First-principles data

At the ωB97M-V//ωB97X-D3(BJ) level, gaseous MnCp(CO)(PF3) (name: carbonyl(cyclopentadienyl)(trifluorophosphine)manganese) shows a Mn 3d share of the extra electron's orbital in the relaxed anion of 46 %, a C 2p share of the extra electron's orbital in the relaxed anion of 25 %, a O 2p share of the extra electron's orbital in the relaxed anion of 14 %, a P 3p share of the extra electron's orbital in the relaxed anion of 8 %, a share of the extra electron's orbital in the relaxed anion that lies outside the free atoms' occupied shells of 5 % and a root-mean-square radius of the extra electron's orbital in the relaxed anion of 1.7 Å.